DFT results

ScAl3O6 (R3) | MACE-MPA-0+D3(BJ) (machine-learned potential) | lowest zone-center optical phonon frequency (negative if imaginary) 231.1 1/cm
Ba2SrSn3O9 (P4/mmm) | rigid-ion Morse (force field) | lowest zone-center optical phonon frequency (negative if imaginary) 81.60 1/cm
Mg3AlGaO6 (R3m) | SevenNet-l3i5 (machine-learned potential) | lowest zone-center optical phonon frequency (negative if imaginary) 77.93 1/cm
GeBi₂Te₄, nanosheet | DFT (LDA) | lowest zone-center optical phonon frequency (negative if imaginary) 29.79 1/cm
TaNiSi (F-43m) | PET-OMat-S (machine-learned potential) | lowest zone-center optical phonon frequency (negative if imaginary) 229.3 1/cm
ScAlN2 (P4/mmm) | DFT-PBE | lowest zone-center optical phonon frequency (negative if imaginary) 137.2 1/cm
Cd3Zn3STe5 (Cm) | Stillinger-Weber (force field) | lowest zone-center optical phonon frequency (negative if imaginary) 48.91 1/cm
WMo (R-3m), at 6 GPa | SevenNet-l3i5 (machine-learned potential) (remark: doubtful: it relaxed to a cell whose proportions differ from the given one's by over 8%) | lowest zone-center optical phonon frequency (negative if imaginary) 56.49 1/cm
2H-WSe2 (P63/mmc), at 2 GPa | DFT (LDA) | lowest zone-center optical phonon frequency (negative if imaginary) 32.92 1/cm
B2 NiGa, ε_biax = -2% in the (110) plane | SevenNet-0 (machine-learned potential) | lowest zone-center optical phonon frequency (negative if imaginary) 164.8 1/cm
trigonal Sn₂PbSi (P3m1, trigonal) | PET-MAD-S 1.6 (machine-learned potential) | lowest zone-center optical phonon frequency (negative if imaginary) 31.44 1/cm
trigonal YCuTe₂ (P3m1, trigonal), ε_biax = -1.2% in the (101̄0) plane | DFT-PBEsol | lowest zone-center optical phonon frequency (negative if imaginary) 71.41 1/cm
rhombohedral Al₂AsSb (R3m, rhombohedral), +2.4% equibiaxial strain in (101̄0), other strain components zero | DFT (LDA) | lowest zone-center optical phonon frequency (negative if imaginary) 64.46 1/cm
cubic PdCu₃ (Pm3̄m, cubic), using the PdAu₃ cell parameters | DFT-PBEsol | lowest zone-center optical phonon frequency (negative if imaginary) 63.02 1/cm
monoclinic HfGeSi₂O₈ (C2/m, monoclinic) | PET-MAD-S 1.6 (machine-learned potential) | lowest zone-center optical phonon frequency (negative if imaginary) 103.3 1/cm
SiTi (Fm-3m), -1.5% biaxial strain in the (001) plane, other dimensions held | DFT (r2SCAN) | lowest zone-center optical phonon frequency (negative if imaginary) 400.9 1/cm